Calculated properties

r2SCAN+rVV10 predicts that F-43m CuBr(110) on I-42d MgSiAs2(110) has a work of separation of 0.61 J/m², a shortest distance across of 2.28 Å and an interface dipole of 0.63 eV.
r2SCAN+rVV10 predicts that hexagonal BaNiO3(10-10)/rhombohedral Sr3P2O8(0001) has a work of separation of 0.83 J/m², a shortest distance across of 2.65 Å and an interface dipole of -0.45 eV.
a dielectric-dependent hybrid+SOC predicts that the junction between β-Al1.5In0.5O3 and β-In0.25Ga1.75O3, coherently strained to (010)-oriented β-In0.25Ga1.75O3 (remark: this method failed a lab check: barrier for holes) has a hole barrier from the first layer into the second of -0.168 eV.
r2SCAN+rVV10 predicts that orthorhombic Ag3Sn(001)/tetragonal CuBSe2(110) (remark: this method failed a lab check: work of separation) has a work of separation of 0.56 J/m².
r2SCAN+rVV10 gives cubic CdSe(110)/chalcopyrite CuAlTe2(110), coincidence cell 4 (remark: this method missed its lab check) a valence offset (film less substrate) of -0.96 eV and a conduction offset (film less substrate) of -1.61 eV.
r2SCAN+rVV10 gives cubic AlP(100)/tetragonal SrO2(001) a work of separation of 1.32 J/m², a shortest distance across of 1.76 Å and an interface dipole of 1.16 eV.
r2SCAN with HSE06 band edges predicts that the Sb/GaSb(110) metal-semiconductor junction (remark: this method failed a lab check: a barrier's change between two contacts on one III–V crystal; this method failed a lab check: a barrier's change between two nitrides or other such compounds on Si or Ge) has an electron barrier of 0.17 eV and a hole barrier of 0.37 eV. Measurements on Sb on GaSb find a Schottky barrier for electrons of 0.42 eV (300 K, n-type, highest reported value).
r2SCAN+rVV10 gives orthorhombic AuSn4(001)/hexagonal InGaO3(0001) (remark: this method failed a lab check: work of separation) a work of separation of 1.51 J/m².
r2SCAN+rVV10 predicts that the As(0001)/ML TiS3 contact has a unrelaxed work of separation of 0.303 J/m², a spacing of 3.299 Å, a work function of the contact of 4.540 eV and a change of vacuum level on adding the sheet of 0.500 eV.
r2SCAN+rVV10 gives F-43m ScAuSn(100) on R-3m CuAlO2(01-12) a work of separation of 1.11 J/m², a shortest distance across of 2.05 Å and an interface dipole of 0.29 eV.
r2SCAN with HSE06 band edges predicts that the PdBi2/4H-SiC(0001) metal-semiconductor junction (remark: this method failed its lab check) has an electron barrier of 1.42 eV and a hole barrier of 1.71 eV.
r²SCAN predicts that the V2AlC/4H-SiC(000-1) metal-semiconductor junction has an interface energy of 0.40 J/m².